{"formula": "K2Ag2ZrSe4", "sg": "C222", "xc": "r2SCAN+rVV10", "formation energy [eV/atom]": -1.09}
{"formula": "Tl2GaTiBr6", "sg": "#2", "xc": "r2SCAN+U+rVV10", "formation energy [eV/atom]": -1.04}
{"formula": "W2CoRh", "sg": "#139", "xc": "r²SCAN", "formation energy [eV/atom]": 0.04}
{"formula": "vacancy-ordered double perovskite Cs2TeCl6", "sg": "Fm-3m", "xc": "r2SCAN+rVV10", "formation energy [eV/atom]": -1.61}
{"formula": "Nb2Ni2Rh", "sg": "#127", "xc": "r²SCAN", "formation energy [eV/atom]": -0.32}
{"formula": "CaAl11", "sg": "I41/amd", "xc": "r²SCAN", "formation energy [eV/atom]": -0.04}
{"formula": "In2ZrBr4Cl2", "sg": "#12", "xc": "r2SCAN+rVV10", "formation energy [eV/atom]": -1.39}
{"formula": "CdZnAsBr", "sg": "#160", "xc": "r2SCAN+rVV10", "formation energy [eV/atom]": -0.45}